formula	method	remark	result
amorphous tin gallium silicon oxide (Ga/(Sn+Ga+Si) = 0.25, Si/(Sn+Ga+Si) = 0.2)	r2SCAN+rVV10	a learned potential made the glass	site-averaged Ga Born charge 3.10 e; site-averaged O Born charge -1.96 e; site-averaged Si Born charge 3.38 e; site-averaged Sn Born charge 4.05 e
a-Se-Sb-Ge-S (22 at.% Sb, 20 at.% Ge and 15 at.% S, balance Se)	r2SCAN+rVV10	a learned potential made the glass	site-averaged Ge Born charge 2.42 e; site-averaged S Born charge -2.04 e; site-averaged Sb Born charge 2.64 e; site-averaged Se Born charge -1.75 e
a-AlLaYON (37.3 at.% Al, 3.5 at.% La, 2.6 at.% Y, 39.6 at.% O and 17 at.% N)	r2SCAN+rVV10	a learned potential made the glass	site-averaged Al Born charge 2.64 e; site-averaged La Born charge 3.94 e; site-averaged N Born charge -2.34 e; site-averaged O Born charge -2.07 e; site-averaged Y Born charge 3.58 e
amorphous Si oxynitride with 35% N	r2SCAN+rVV10	a learned potential made the glass	site-averaged N Born charge -2.09 e; site-averaged O Born charge -1.78 e; site-averaged Si Born charge 3.22 e
amorphous Ta50Ti29Al21 oxide	r2SCAN+rVV10	a learned potential made the glass	site-averaged Al Born charge 3.29 e; site-averaged O Born charge -2.36 e; site-averaged Ta Born charge 5.95 e; site-averaged Ti Born charge 4.87 e
amorphous Ta63Ti37 oxide	r2SCAN+rVV10	a learned potential made the glass	site-averaged O Born charge -2.58 e; site-averaged Ta Born charge 6.40 e; site-averaged Ti Born charge 5.19 e
amorphous Hf46Al26La15Zr13 oxynitride with 34% N	r2SCAN+rVV10	a learned potential made the glass	site-averaged Al Born charge 2.80 e; site-averaged Hf Born charge 4.66 e; site-averaged La Born charge 4.27 e; site-averaged N Born charge -3.05 e; site-averaged O Born charge -2.51 e; site-averaged Zr Born charge 4.70 e
amorphous tin tungsten zinc oxide (W/(Sn+W+Zn) = 0.16, Zn/(Sn+W+Zn) = 0.15)	r2SCAN+rVV10	a learned potential made the glass	site-averaged O Born charge -2.02 e; site-averaged Sn Born charge 4.15 e; site-averaged W Born charge 5.37 e; site-averaged Zn Born charge 2.26 e
amorphous hafnium aluminum lanthanum oxide (Al/(Hf+Al+La) = 0.18, La/(Hf+Al+La) = 0.15)	r2SCAN+rVV10	a learned potential made the glass	site-averaged Al Born charge 2.96 e; site-averaged Hf Born charge 4.84 e; site-averaged La Born charge 4.27 e; site-averaged O Born charge -2.41 e
a-SiAlCaON (27.4 at.% Si, 10.5 at.% Al, 2.4 at.% Ca, 32.8 at.% O and 26.8 at.% N)	r2SCAN+rVV10	a learned potential made the glass	site-averaged Al Born charge 2.74 e; site-averaged Ca Born charge 2.47 e; site-averaged N Born charge -2.22 e; site-averaged O Born charge -1.91 e; site-averaged Si Born charge 3.17 e
amorphous Al50Si50 oxynitride with 50% N	r2SCAN+rVV10	a learned potential made the glass	site-averaged Al Born charge 2.80 e; site-averaged N Born charge -2.28 e; site-averaged O Born charge -1.97 e; site-averaged Si Born charge 3.16 e
amorphous Sn63Zn20Al17 oxide	r2SCAN+rVV10	a learned potential made the glass	site-averaged Al Born charge 2.89 e; site-averaged O Born charge -2.03 e; site-averaged Sn Born charge 4.04 e; site-averaged Zn Born charge 2.22 e
amorphous lutetium hafnium titanium oxide (Hf/(Lu+Hf+Ti) = 0.34, Ti/(Lu+Hf+Ti) = 0.29)	r2SCAN+rVV10	a learned potential made the glass	site-averaged Hf Born charge 5.04 e; site-averaged Lu Born charge 3.79 e; site-averaged O Born charge -2.43 e; site-averaged Ti Born charge 4.52 e
a-Se-Sb-As-Ge (27 at.% Sb, 17 at.% As and 12 at.% Ge, balance Se)	r2SCAN+rVV10	a learned potential made the glass	site-averaged As Born charge -0.19 e; site-averaged Ge Born charge 2.22 e; site-averaged Sb Born charge 2.22 e; site-averaged Se Born charge -1.87 e
amorphous Zn50Ge26In13Sn11 oxide	r2SCAN+rVV10	a learned potential made the glass	site-averaged Ge Born charge 3.43 e; site-averaged In Born charge 3.24 e; site-averaged O Born charge -1.97 e; site-averaged Sn Born charge 3.95 e; site-averaged Zn Born charge 2.19 e
amorphous hafnium niobium yttrium oxide (Nb/(Hf+Nb+Y) = 0.31, Y/(Hf+Nb+Y) = 0.18)	r2SCAN+rVV10	a learned potential made the glass	site-averaged Hf Born charge 5.08 e; site-averaged Nb Born charge 5.79 e; site-averaged O Born charge -2.48 e; site-averaged Y Born charge 4.06 e
amorphous Hf55Y36Al9 oxide	r2SCAN+rVV10	a learned potential made the glass	site-averaged Al Born charge 2.83 e; site-averaged Hf Born charge 4.83 e; site-averaged O Born charge -2.42 e; site-averaged Y Born charge 3.86 e
amorphous Al62Zr24Mg14 oxide	r2SCAN+rVV10	a learned potential made the glass	site-averaged Al Born charge 2.82 e; site-averaged Mg Born charge 2.08 e; site-averaged O Born charge -2.02 e; site-averaged Zr Born charge 4.59 e
a-SiZrBON (25.5 at.% Si, 8.9 at.% Zr, 2.6 at.% B, 44.2 at.% O and 18.9 at.% N)	r2SCAN+rVV10	a learned potential made the glass	site-averaged B Born charge 2.17 e; site-averaged N Born charge -2.33 e; site-averaged O Born charge -1.95 e; site-averaged Si Born charge 3.35 e; site-averaged Zr Born charge 4.45 e
a-Se-Ge-Ga-Te (25 at.% Ge, 19 at.% Ga and 10 at.% Te, balance Se)	r2SCAN+rVV10	a learned potential made the glass	site-averaged Ga Born charge 2.62 e; site-averaged Ge Born charge 2.23 e; site-averaged Se Born charge -1.96 e; site-averaged Te Born charge -1.61 e
a-Se-As-Ge (31 at.% As and 16 at.% Ge, balance Se)	r2SCAN+rVV10	a learned potential made the glass	site-averaged As Born charge 1.01 e; site-averaged Ge Born charge 2.32 e; site-averaged Se Born charge -1.29 e
a-S-Ge (26 at.% Ge, balance S)	r2SCAN+rVV10	a learned potential made the glass	site-averaged Ge Born charge 2.42 e; site-averaged S Born charge -0.85 e
a-Se-Sb-Ge (35 at.% Sb and 25 at.% Ge, balance Se)	r2SCAN+rVV10	a learned potential made the glass	site-averaged Ge Born charge 1.78 e; site-averaged Sb Born charge 1.15 e; site-averaged Se Born charge -2.15 e
amorphous Nb68Ti32 oxide	r2SCAN+rVV10	a learned potential made the glass	site-averaged Nb Born charge 6.49 e; site-averaged O Born charge -2.61 e; site-averaged Ti Born charge 5.34 e